{"compound": "the reaction Al(N(CH3)2)3Cl* → Al(N(CH3)2)2Cl* + N(CH3)2* on Al-terminated Ni2Al3(10-11)", "method": "harmonic transition-state theory on optB88-vdW//rev-vdW-DF2", "remark": "the same calculation in rev-vdW-DF2 missed its lab check on barriers", "log10 of the forward rate constant in s⁻¹ at 200 °C": 7.5, "log10 of the forward rate constant in s⁻¹ at 300 °C": 8.5, "log10 of the forward rate constant in s⁻¹ at 400 °C": 9.3, "lg(k_rev/s⁻¹) at 300 °C, site-normalised, unit coverages": -1.1}
{"compound": "intermediate in the aqueous cleavage of the Si-N bond of Si(CH2SiH3)(OH)2-NHSiH3 (a cluster model of SiCN) by H3PO4 with H3O⁺", "system": "3 further explicit waters, etchant at 1 mol/L, its parts already together, associative path; at this point: adduct", "method": "B3LYP-D4/C-PCM", "silicon–nitrogen separation along the bond to the leaving group [Å]": 2.015}
{"compound": "a-Hf2Si2O5N2", "system": "reaction Hf-O + NH3 → Hf-NH2 + H-O of one molecule with one Hf-O bond, site selected for a low-lying product state, Hf–O distance 1.96 Å, first shell of 6 O for the attacked Hf and 2 Hf for the leaving O, Hf–O–Hf = 147°", "method": "PBE0-D3(BJ) on r2SCAN+rVV10 geometries", "remark": "a learned potential made the glass", "calculated band gap Eg at Γ of the pristine host (no molecule present) [eV]": 4.85, "calculated Γ-point band gap of the supercell in the pre-reaction complex [eV]": 4.95}
{"compound": "amorphous InGaZnO4 (cooled at 3 K/ps)", "system": "O atom (neighbours Zn at 2.13 Å (which has 4 O), In at 2.16 Å (5 O), In at 2.16 Å (4 O), In at 2.28 Å (5 O); 2.83 Å from the defect) at an O vacancy (charge +2; the missing O was bonded to 3 In; nearest metals In at 2.2 Å, In at 2.3 Å, In at 2.4 Å, Zn at 2.8 Å and Ga at 3.4 Å), 1 eV broadening, energy scale calibrated to ZnO's measured peak", "method": "r2SCAN with half a core hole", "remark": "such values missed their lab check; a learned potential made the glass; includes a lasting rearrangement of the glass", "O K-edge XANES onset energy at σ = 0.25 Mb [eV]": 531.38, "center of mass of the O K-edge XAS spectrum between 528 and 548 eV [eV]": 538.01, "position of the 1st of 2 absorption peaks at the O K edge [eV]": 533.7, "energy of the 2nd of 2 maxima in the oxygen K-edge X-ray absorption spectrum [eV]": 536.1}
{"compound": "α-cristobalite SiO2(101) with 2.4 OSiMe3 and 2.4 OH per nm²", "system": "N atom (in a molecule with no bond to the surface; bonded to C and Mo; one of 2 alike) of intact adsorbed Mo(NtBu)2(NMe2)2, coverage 0.61 per nm²", "method": "PBEsol ΔSCF on r2SCAN+rVV10 geometries", "remark": "its lab check passed, but had no case like this; one of several forms of this termination", "N 1s core-level binding energy (CLBE, from the surface's pre-adsorption vacuum level, aligned to one measured peak) [eV]": 401.49}
{"compound": "GaN", "system": "Pt dopant on a Ga site (Pt_Ga), -1 charge state, spin-1, near-C_3v symmetry", "method": "HSE", "total gallium spin population [electrons]": 0.09, "total nitrogen spin population [electrons]": 0.74, "total platinum spin population [electrons]": 1.17}
{"compound": "RuAl", "space_group": "Pm-3m", "system": "substitutional V on the Ru sublattice at an anti-phase boundary on (110), 1/2[1-11] shift, after a sideways translation away from the ideal geometry", "method": "RPBE on r2SCAN geometries", "remark": "not checked against measurements; the guest's magnetic state differs between sites", "segregation energy at the site closest to the fault plane (negative = bound) [eV]": -0.175}
{"compound": "monoclinic HfO2", "space_group": "P21/c", "system": "Ti–C defect pair (Ti_Hf–C_O), charge +1, spin 1/2, on the O site with 3 Hf at a mean 2.08 Å, about C1 symmetry, nucleus: Ti with 1 C at 1.96 Å and 6 O at 1.99 to 2.23 Å, part of the defect, 1.96 Å from the atom with the most spin", "method": "HSE", "remark": "transition-metal guests' couplings missed their lab check; this charge is never the stable one; much of the isotropic part may be the PAW potential's error; the orbital term is left out, and may be large", "⁴⁷Ti isotropic hyperfine coupling constant [MHz]": 2.34}
{"compound": "rhombohedral perovskite LaAlO3", "system": "vacancy–N defect pair (Vac_O–N_O), lowest-energy configuration for each charge state", "method": "r²SCAN", "remark": "its two charges lie on unlike sites or axes; not checked against measurements", "(+/0) donor level above the valence band [eV]": 2.96}
{"compound": "Si dangling bond (three C back bonds) near the interface of SiO2 with the polar faces of 4H-SiC", "system": "0.8 Å into the 4H-SiC from interface 1, the Si face, (0001), of 4H-SiC against SiO2, total charge 0, reaction: Si-F + H2O → Si-OH + HF", "method": "r2SCAN+rVV10", "remark": "one path at one site in one model; not checked against measurements", "forward energy barrier [eV]": 2.61, "reverse reaction barrier [eV]": 2.18, "reaction energy (negative = exothermic) [eV]": 0.43}
{"compound": "one O atom on free-standing graphene with a V2 defect", "method": "r2SCAN+rVV10", "remark": "not checked against measurements; roughly relaxed, and needn't be a minimum or a saddle", "E − E_free atom with the atom fixed at the bottleneck of the widest channel [eV]": -5.41}
{"compound": "Pt2Si", "space_group": "I4/mmm", "system": "isolated [100] nanowire with a diameter of 0.77 nm, made, 12-atom Pt8Si4 repeat unit", "method": "PBEsol on rescaled r2SCAN geometries", "remark": "not checked against measurements", "E − E_bulk per atom at 0 K [eV per atom]": 1.050, "excess energy per unit nominal surface area at 0 K [J m-2]": 2.12}